DFT results

[DFT-PBEsol] LaPdAuZn in R3m: volume = 20.7 Å³/atom